| Compound | Symmetry | System | Functional | Remark | DOS near EF (about ±0.2 eV) [states/eV per atom] |
|---|---|---|---|---|---|
| barium strontium silicide (Ba2SrSi6) | C2/m, #12 | (010) face, 4.0 Å film | LDA | doubtful | 0.535 |
| intermetallic PtAl | - | slab cut parallel to the (110) plane, about 13 Å thick, with Ga for the outermost Al | PBE | - | 0.386 |